Compound & Symmetry & Case & Functional & Remark & Result & observed \\
\hline
K$_4$HfCS$_6$(010) surface & Imm2, orthorhombic & film thickness 17.0 Å & DFT-PBEsol & - & electron affinity 2.95 eV & - \\
rutile TiO$_2$ & - & - & RPBE & - & calculated E$_{gap}$ 1.92 eV & band gap 3.0 eV (rutile) \\
SrMg$_2$N$_2$(11$\bar{2}$0) surface & P$\bar{3}$m1, trigonal & film thickness 5.5 Å & DFT-PBEsol & - & electron affinity 2.75 eV & - \\
Pb$_3$S$_2$Se & P$\bar{3}$m1, trigonal & Te$_\text{Se}$ defect, substituted fraction x = 1/4 & DFT-PBE & doubtful: it includes the strain energy of another functional's geometry & ΔE$_{sub}$ 0.62 eV & - \\
Cu$_2$FeSnSe$_4$ & I$\bar{4}$2m, tetragonal & C$_\text{i}$[0] defect, 32-site supercell, all Δμ = 0 relative to the elemental phases & DFT-r2SCAN & - & ΔE$_f$ 3.63 eV & - \\
rutile SnO$_2$(100) surface & P4$_2$/mnm, tetragonal & film thickness 12.1 Å & HSE06@PBE & - & electron affinity 6.54 eV & SnO2 (rutile, P42/mnm): electron affinity 4.5 eV (approximate, from conduction band minimum versus vacuum) \\
zinc-blende InAs & F-43m & neutral In-on-As antisite, 32-atom cell & DFT-r2SCAN & doubtful: the moment doesn't fit the electron count, so bands are partly filled on this k-mesh & total spin magnetic moment of the cell 0.963 μB; maximum atom-resolved spin moment 0.142 μB & - \\
antifluorite Na$_2$Se(110) surface & - & film thickness 19.4 Å & rSCAN & - & calculated E$_{gap}$ 2.36 eV & - \\
NiPdGe2 & Pmn21 & (100) surface, 7.0 Å film & optB86b-vdW & doubtful: it includes the strain energy of another functional's geometry & surface energy σ 1.52 J/m² & - \\
GaAlSbBi & P3m1, trigonal & Pb$_\text{Ga}$ defect, +0.75% biaxial strain in the (0001) plane (indexed on the ordered cell), 1 in 9 & DFT-PBE & doubtful & ΔE$_{sub}$ 0.70 eV & - \\
AuAg(10$\bar{1}$0) surface & R$\bar{3}$m, rhombohedral & film thickness 5.1 Å & revPBE & - & electron work function 4.71 eV & - \\
ordered In$_{0.2}$Ga$_{0.8}$P & Cm, monoclinic & V$_\text{P}$[0] defect (site 3 of 5), 30-site supercell, all Δμ = 0 relative to the elemental phases & MACE-MPA-0 (machine-learned potential) & - & ΔE$_f$ 2.83 eV & - \\
Si$_2$As$_3$PO$_{14}$ & P1, triclinic & - & DFT-PBEsol & - & orientationally averaged effective hole mass (harmonic average) 2.304 m_e; mixing enthalpy with respect to P21/c SiP$_2$O$_7$ and P21/c SiAs$_2$O$_7$ 7.365 meV/atom & - \\
RuNiAgAl2 & I4mm & Pd substituting for Ru, 1 in 5 & DFT-PBE & - & a 3.152 angstrom; c-axis length 14.49 angstrom; mean dopant–neighbour distance over the 9 closest atoms 2.726 angstrom; change in average atomic volume 0.716 % & - \\
GeSiO4 & Cmmm & Bi substituting for Si, 1 in 4 & mBJ & - & calculated E$_{gap}$ (HOMO-LUMO) 0.000 eV & - \\
RuRh$_2$Co$_2$(110) surface & I4/mmm, tetragonal & film thickness 7.5 Å & DFT-PBEsol & - & surface energy σ 2.88 J/m² & - \\
Ti$_3$MoAl$_8$ & Amm2, orthorhombic & V$_\text{Ti}$[0] defect (site 3 of 3), calculated in a cell of 36 atoms & optB88-vdW & - & average DOS within approximately ±0.4 eV of the Fermi level 0.511 states/eV per atom & - \\
ScTaO$_4$ & I4$_1$md, tetragonal & Ta$_\text{Sc}$[0] defect, 36-site supercell, all Δμ = 0 relative to the elemental phases & DFT-PBE & - & ΔE$_f$ 3.95 eV & - \\
ordered In$_{0.5}$Ga$_{0.5}$As & P3m1, trigonal & V$_\text{In}$[0] defect (site 1 of 3), calculated in a cell of 48 atoms & DFT-PBE & - & maximum atom-resolved spin moment 0.267 μB & - \\
Au2O3 & Fdd2 & (010) surface, 12.8 Å film & DFT-PBEsol & - & surface energy σ 1.32 J/m² & - \\
TaMoSe4 & - & Cl substituting for Se (next to 1 Mo and 2 Ta) in a sheet, 1 in 24 & DFT-r2SCAN & doubtful & electron work function 5.51 eV & - \\
tetragonal CuI & - & two-dimensional crystal, 5 monolayers & r2SCAN+D3(BJ) & - & average nearest-neighbor distance 2.639 angstrom; geometric thickness (center to center of the outermost atoms) 28.52 angstrom; mean interlayer distance 6.279 angstrom & - \\
cubic perovskite cesium cadmium fluoride & Pm$\bar{3}$m, #221 & Rb$_\text{Cs}$, 1 in 8 & DFT-PBE & - & calculated largest gap near E$_F$ 3.336 eV; calculated E$_{gap}$ (HOMO-LUMO) 3.336 eV & - \\
beta-Nb$_2$N & - & - & PW91 & - & average DOS within approximately ±0.4 eV of the Fermi level 0.417 states/eV per atom & - \\
Ti$_5$C$_2$N$_3$ & R$\bar{3}$m, rhombohedral & O$_\text{i}$[0] defect, calculated in a cell of 40 atoms & PBEsol+U & - & average DOS within approximately ±0.4 eV of the Fermi level 0.308 states/eV per atom & - \\
Ti2PtNiSi2 & Pmc21 & neutral Ti-on-Pt antisite, 24-atom cell, from the pure elements & DFT (LDA) & doubtful: it includes the strain energy of another functional's geometry & ΔE$_f$ 1.71 eV & - \\
Zr$_2$CSn MAX phase & - & - & DFT-PBE & - & a 3.379 angstrom; c-axis length 14.71 angstrom & a = 3.35, c = 14.57 Å (MAX phase) \\
ordered Cd$_{0.25}$Zn$_{0.75}$S & - & film, in (11$\bar{2}$0) orientation,, film thickness ~8 Å, plane indexed on the ordered lattice, Te replacing the outermost S atoms & revPBE & - & ionization potential (IP) 5.89 eV & - \\
umangite (Cu$_3$Se$_2$) & - & (100) face, film thickness 6.2 Å & vdW-DF-C09 & - & electron work function 5.48 eV & - \\
ordered Hf$_{0.8}$Zr$_{0.2}$S$_2$ & - & As$_\text{S}$ defect (site 3 of 3) in a sheet, 10% As doping & PW91 & - & electron work function 6.25 eV & - \\
FeTi2S2Se2 & C2/m & (001) surface, 5.2 Å film & DFT-PBE & doubtful & average DOS within approximately ±0.2 eV of the Fermi level 0.660 states/eV per atom & - \\
Ga3As2N & Cmc21 & - & DFT (LDA) & - & V/N 17.8 Å^3/atom & - \\